DFT results

1. TiTaC2 in No. 59, Hf_Ti center, substitution level 1/8: PET-OMat-S (machine-learned potential) substitution energy 0.01 eV
2. Mg2ZnCl6, Br_Cl center (next to 1 Mg and 2 Zn) in a sheet, substitution level 1/18: MACE-MPA-0 (machine-learned potential) substitution energy 0.40 eV